First-principles data

Compound	Space group	Theory	Result
CsCu2NiBr8	C2/m	r2SCAN+U+rVV10	site moments (Cu) 0.53 μB; site moments (Ni) -1.53 μB
RuZn7	Fm-3m	DFT (r2SCAN)	site moments (Ru) 0.30 μB
SrFeSi4O10	P4/ncc	r2SCAN+U	site moments (Fe) 3.45 μB
WFeCo	Imma	DFT (r2SCAN)	site moments (W) 0.04 μB; site moments (Fe) 2.52 μB; site moments (Co) 1.66 μB
NiIrF6	P-31c	r2SCAN+U	site moments (Ni) 1.76 μB; site moments (Ir) 0.53 μB; site moments (F) 0.06 μB
CuFeF6	Fm-3m	r2SCAN+U	site moments (Cu) -1.18 μB; site moments (Fe) 3.96 μB
TlGd(PO4)2	I-4m2	DFT (r2SCAN)	site moments (Gd) 6.88 μB
Pd3SbO8	R-3m	DFT (r2SCAN)	site moments (Pd) 0.15 μB